- Ta4V2C3N3 in P-62m: SevenNet-l3i5 (machine-learned potential) enthalpy of formation -0.6 eV atom⁻¹
- In3SbSeTe5 in Cm: DFT (PBE) enthalpy of formation -0.2 eV atom⁻¹
- ordered Ga0.5Al0.5N in P3m1, P3m1 order with 17% unlike pairs: DFT (LDA) (remark: doubtful: it includes the strain energy of another functional's geometry) enthalpy of formation -1.4 eV atom⁻¹
- Sn3SeTe2 in P-3m1: rSCAN (remark: doubtful: it includes the strain energy of another functional's geometry) enthalpy of formation -0.3 eV atom⁻¹
- Ag-In compound AgIn in P4/mmm: DFT (LDA) (remark: doubtful: it includes the strain energy of another functional's geometry) enthalpy of formation 0.1 eV atom⁻¹
- Ag2FBr in Pmmn: PET-MAD-S 1.6 (machine-learned potential) enthalpy of formation -0.8 eV atom⁻¹
- Sr2HfRuO6 in P4/mmm: DFT (r2SCAN) enthalpy of formation -2.8 eV atom⁻¹
- tantalum titanium nitride TaTi2N3 in R32: rSCAN enthalpy of formation -1.5 eV atom⁻¹
- NbMnCoGa in F-43m: DFT (LDA) (remark: doubtful: it includes the strain energy of another functional's geometry) enthalpy of formation -0.3 eV atom⁻¹
- TaAsCl in P-3m1: PBE+D3(BJ) enthalpy of formation -0.5 eV atom⁻¹
- MgAl2S2Se2 in I4_1md: DFT (PBE) (remark: doubtful: it includes the strain energy of another functional's geometry) enthalpy of formation -1.1 eV atom⁻¹
- zirconium niobium silicide ZrNb3Si4 in Pm: DFT (LDA) (remark: doubtful: it includes the strain energy of another functional's geometry) enthalpy of formation -0.7 eV atom⁻¹
- LaYAl2O6 in R32: vdW-DF-C09 (remark: doubtful: it includes the strain energy of another functional's geometry) enthalpy of formation -3.7 eV atom⁻¹
- Mg2Cd2SeTe3 in Fmm2: DFT (r2SCAN) enthalpy of formation -0.9 eV atom⁻¹
- Zr5C3Si2 in R-3m: DFT (PBE) (remark: doubtful: it includes the strain energy of another functional's geometry) enthalpy of formation -0.8 eV atom⁻¹
- tin silicide Sn2Si in Imm2: DFT (PBEsol) enthalpy of formation 0.1 eV atom⁻¹
- SrPbZrHfO6 in Pm: SevenNet-l3i5 (machine-learned potential) enthalpy of formation -2.9 eV atom⁻¹
- hexagonal dinickel silicide: DFT (PBE) (remark: doubtful: it includes the strain energy of another functional's geometry) enthalpy of formation -0.5 eV atom⁻¹; vs experiment: Ni2Si (anti-PbCl2 type, low-temperature form, Pnma): formation enthalpy -132 kJ/mol, or -0.455 eV/atom (298 K)
- LiMg14Hf in Amm2: DFT (PBEsol) enthalpy of formation 0.1 eV atom⁻¹
- Fe-Pd compound Fe3Pd in P-3m1: DFT (PBEsol) enthalpy of formation 0.2 eV atom⁻¹
- TiSnSe2Te2, 2D sheet: DFT (r2SCAN) enthalpy of formation -0.6 eV atom⁻¹
- terbium rhenium manganese germanide TbReMnGe2 in Imma: DFT (PBE) enthalpy of formation -0.4 eV atom⁻¹
- Ni2Pd in P-3m1: SevenNet-l3i5 (machine-learned potential) enthalpy of formation 0.1 eV atom⁻¹
- ordered Sn0.25Si0.75O2 in Fmm2: SevenNet-0 (machine-learned potential) enthalpy of formation -2.4 eV atom⁻¹